DFT results

beta-gallium sesquioxide in C2/m, substitutional C on the O site, O site, CN = 3 (Ga), d_avg = 1.87 Å, M = 1 μB (q = +1), 0 μB (q = 0) / DFT (r2SCAN) (remark: one charge is never the lowest (negative U); the host also self-traps holes; such energies were too low in their lab check) / vertical photoionization energy for hole emission from charge state +1: 2.47 eV
beta-Si3N4 in P63/m, As on Si's site, net spin 0 μB at charge -1 and 1 μB at charge -2 / DFT (r2SCAN) (remark: it has rearranged away from the named sites; one charge is never the lowest (negative U); such energies were too low in their lab check) / E_opt (vertical), electron photoionization to the conduction band from charge -2: 2.35 eV / classical (Franck-Condon) emission energy for radiative hole capture at charge -2: 2.64 eV
monoclinic HfO2 in P21/c, Sr on Hf's site, net spin 1 μB at charge -1 and 0 μB at charge -2 / hybrid DFT (HSE06) (remark: one charge is never the lowest (negative U); the host also self-traps holes; such energies were too low in their lab check) / vertical photoionization energy for hole emission from charge state -1: 2.76 eV
α-quartz silicon(IV) oxide in P3221, K interstitial defect, total magnetic moment 1 μB for q = 0 and 0 μB for q = -1, metastable configuration at q = -1 / hybrid DFT (HSE06) (remark: one charge is never the lowest (negative U); such energies were too low in their lab check) / E_opt (vertical), electron photoionization to the conduction band from charge -1: 2.74 eV / classical (Franck-Condon) emission energy for radiative hole capture at charge -1: 5.08 eV
wurtzite gallium mononitride in P63mc, Ga-site vacancy adjacent to substitutional As on the N site, N↑ − N↓ equivalent to 1 μB at q = 0 and 0 μB at q = -1 / hybrid DFT (HSE06) (remark: the same atoms are lower as another defect; it has rearranged away from the named sites; one charge is never the lowest (negative U); such energies were too low in their lab check) / E_opt (vertical), electron photoionization to the conduction band from charge -1: 1.94 eV / classical (Franck-Condon) emission energy for radiative hole capture at charge -1: 1.27 eV
diamond cubic elemental silicon in Fd-3m, H interstitial defect adjacent to a Fe interstitial defect, total magnetic moment 2 μB for q = +1 and 3 μB for q = 0, metastable configuration at q = 0 / hybrid DFT (HSE06) (remark: such energies were too low in their lab check) / E_opt (vertical), electron photoionization to the conduction band from charge 0: 0.95 eV / classical (Franck-Condon) emission energy for radiative hole capture at charge 0: 0.19 eV
monoclinic indium gallium zinc oxide in P2/m, Zn-site vacancy adjacent to an O-site vacancy, cation-ordered structure, O site coordinated by 2 Ga + 2 Zn, average distance 1.99 Å, total magnetic moment 0 μB for q = +2 and 1 μB for q = +1, metastable configuration for q = +1 / DFT (r2SCAN) (remark: one charge is never the lowest (negative U); one charge would lose its carrier to a band; such energies were too low in their lab check) / E_opt (vertical), electron photoionization to the conduction band from charge +1: 1.09 eV / classical (Franck-Condon) emission energy for radiative hole capture at charge +1: 0.70 eV
baddeleyite (zirconium(IV) oxide), H interstitial defect, N↑ − N↓ equivalent to 0 μB at q = +1 and 1 μB at q = 0 / DD-r²SCAN (remark: one charge is never the lowest (negative U); such values missed their lab check) / E_opt (vertical), electron photoionization to the conduction band from charge 0: 1.48 eV
4H-carborundum, substitutional F on the C site, C site with quasi-cubic stacking, spin magnetic moments of 1 μB in the 0 charge state and 0 μB in the -1 charge state, with the -1 state in a metastable atomic configuration / hybrid DFT (HSE06) (remark: such energies were too low in their lab check) / E_opt (vertical), electron photoionization to the conduction band from charge -1: 0.54 eV / classical (Franck-Condon) emission energy for radiative hole capture at charge -1: 2.60 eV